{"formula": "gaseous PO2I", "case": "name: iododioxophosphorus", "xc": "B2GP-PLYP-D3(BJ)//ωB97X-D3(BJ)", "remark": "not checked against measurements", "vertical ionization energy [eV]": 10.85, "adiabatic ionization energy [eV]": 10.61, "vertical electron affinity EA_v [eV]": 0.95, "adiabatic electron affinity [eV]": 2.36, "first VDE of the corresponding monoanion [eV]": 3.33}
{"formula": "gas-phase dissociative electron attachment e⁻ + GaCl3(SMe2) → GaCl2(SMe2)⁻ + Cl", "xc": "B2GP-PLYP-D3(BJ)//ωB97X-D3(BJ)", "remark": "not checked against measurements", "thermochemical onset at 0 K [eV]": 1.96}
{"formula": "NH2 on the mixed aluminum/rhodium-terminated RhAl (110) surface", "xc": "rev-vdW-DF2", "Bader net charge Q_ads [e]": -0.63, "ΔΦ (after minus before adsorption) at one adsorbate per 1.01 nm² [eV]": -0.42, "highest harmonic vibrational frequency of the adsorbate [cm⁻¹]": 3442}
{"formula": "vacancy-compensated N-doped tetragonal HfO2 (P42/nmc), with N on 9.38% of anion sites and vacancies on 4.69% of O sites", "case": "Hf32O55N6 periodic cell, no epitaxial constraint, relaxed lattice", "xc": "DFT (r2SCAN)", "remark": "the same calculation in r2SCAN+rVV10 missed its lab check; the tetragonal cell has distorted in this method", "relative energy (polar Pca2_1 phase = 0) [meV per formula unit]": -11.9}
{"formula": "in-layer molybdenum interstitial in freestanding single-layer 2H-MoS2 biaxially stretched by 4%", "xc": "r2SCAN+rVV10 + spin-orbit coupling", "remark": "such values missed their lab check", "(0/1+) CTL above the VBM [eV]": -0.05, "donor ionization energy (0/1+) [eV]": 0.92, "(+1/0) charge transition level relative to the vacuum level [eV]": -5.95}
{"formula": "cubic BAs", "sg": "F-43m", "case": "La on B's site, neutral, La relaxed off the site", "xc": "r2SCAN + T-matrix and Boltzmann transport", "remark": "this method missed its lab check; rough, as an atom is too loosely held to be harmonic; its structure depends on the supercell's size", "phononic thermal conductivity at room temperature with 1 × 10¹⁷ defects per cubic centimeter [W/mK]": 1400, "lattice thermal conductivity at room temperature for a defect concentration of 1 × 10¹⁸ cm⁻³ [W/mK]": 1050, "k_L (300 K, defect conc. 1e19 cm⁻³) [W/mK]": 355, "κ_latt(300 K) at a defect concentration of 1×10²⁰ cm⁻³ [W/mK]": 73.4}
{"formula": "short-circuited TaC(111)/HfO2(001)/TaC(111) capacitor with a polar Pca2_1 film and C-terminated electrodes", "case": "8 cation planes thick, rock-salt TaC strained to fit the film, single domain, polarization counted from cubic fluorite", "xc": "HSE06 band edges on the r2SCAN+rVV10 line-up", "remark": "this method missed its lab check; an electrode reconstructed; an interface reacted", "electron SBH at the interface on the tail side of the polarization vector [eV]": 3.15, "Schottky barrier for electrons Φ_Bn (P toward the contact) [eV]": 3.59, "hole injection barrier at the electrode from which the polarization points away [eV]": 3.12, "E_F − E_V at the interface that the polarisation points towards [eV]": 2.68}
{"formula": "O dangling bond (backed by one Si) near the interface of SiO2 on the polar faces of 4H-SiC", "case": "3.3 Å into a-SiO2 from interface 1 (a-SiO2 on Si-face (0001) 4H-SiC)", "xc": "hybrid DFT (HSE06)", "remark": "one site in one model; this method missed its lab check", "ε_vert(0 → -1) − E_VBM of 4H-SiC [eV]": 2.31, "reorganization energy in the final charge state, q = 0 → -1 [eV]": 1.22, "ε_vert(-1 → 0) − E_VBM of 4H-SiC [eV]": 0.14, "reorganization energy in the final charge state, q = -1 → 0 [eV]": 0.95, "configuration-coordinate difference ΔQ between the 0 and -1 charge states [amu^½ Å]": 2.2}
{"formula": "HI on the mixed aluminum/cobalt-terminated CoAl (110) surface", "xc": "optB88-vdW//rev-vdW-DF2", "remark": "the same calculation in rev-vdW-DF2 missed its lab check", "ΔE_ads (negative for stable adsorption) [eV]": -0.63}
{"formula": "Al3Ru2", "sg": "I4/mmm", "xc": "DFT (r2SCAN)", "remark": "not checked against measurements", "total Fermi surface area, summed over both spins [Å⁻²]": 18.0, "Fermi velocity averaged over the Fermi surface [×10⁵ m/s]": 6.71, "N(E_F) [states/(eV atom)]": 0.233}
{"formula": "gas-phase dissociative ionization e⁻ + n-C6H14 → CH3CHCH2CH2CH2CH3⁺ + H + 2 e⁻", "case": "parent molecule: hexane", "xc": "r2SCAN-D4//ωB97X-D3(BJ)", "thermochemical onset at 0 K [eV]": 10.96}
{"formula": "clean surface of Al2O3 in the amorphous phase", "case": "Cl atom (in Cl3Ti; bonded to Ti; Cl-Ti 2.17 Å) of reacted TiCl4 (split into Cl3Ti (on Al and O) and Cl (on Al)), surface coverage 0.90 nm⁻²", "xc": "PBEsol ΔSCF on r2SCAN+rVV10 geometries", "remark": "not checked against measurements; one small patch, and a learned potential made the glass; other products may be lower", "Cl 2p3/2 core-level shift (CLS) from the line of Cl bound to Ti in gas-phase TiCl4 [eV]": -0.78}
{"formula": "the gas-phase dissociative electron attachment e⁻ + MoMeF3 → MoMeF2⁻ + F", "xc": "CCSD(T)//ωB97X-D3(BJ)", "remark": "not checked against measurements", "thermochemical onset at 0 K [eV]": 3.94}
{"formula": "amorphous In-Ga-Zn-O (In:Ga:Zn = 1:3:6)", "case": "O atom (neighbours Ga at 1.83 Å (which has 4 O), Zn at 1.94 Å (4 O), In at 2.18 Å (5 O)), quenched structure 3, no defects, broadening of 1 eV, energy axis shifted so the ZnO peak matches experiment", "xc": "LAK with a full core hole on r2SCAN geometries", "remark": "such values missed their lab check; a learned potential made the glass", "O K-edge XANES onset energy at σ = 0.25 Mb [eV]": 532.08, "absorption-weighted mean photon energy ⟨E⟩ at the O K edge from 528 to 548 eV [eV]": 538.14, "oxygen K-edge absorption peak energy (1st of 3 peaks) [eV]": 534.1, "energy of the 2nd of 3 peaks in the O K-edge XANES [eV]": 537.5, "photon energy at the 3rd of 3 O K-edge absorption maxima [eV]": 544.0}
{"formula": "reaction Al(Me-amd)Cl2* → AlCl2* + Me-amd* on Al-terminated RuAl(100)", "case": "Me-amd: N,N'-dimethylacetamidinate", "xc": "rev-vdW-DF2", "remark": "this method missed its lab check", "transition-state energy relative to the adsorbed reactant [eV]": 1.50, "transition-state energy relative to the gas-phase reactant [eV]": -0.87}
{"formula": "Ge(110) with adsorbed H covering the rest of the surface", "case": "band of the bend of GeH bonded to three Ge (2 modes per cell) at the reacting site before the step SiH2Cl2(g) → SiHCl2* + H* (at two bonded surface atoms (bare Ge and bare Ge)), cell covering 1.4 square nanometres", "xc": "rev-vdW-DF2", "intensity-weighted band centre (harmonic) [cm⁻¹]": 546}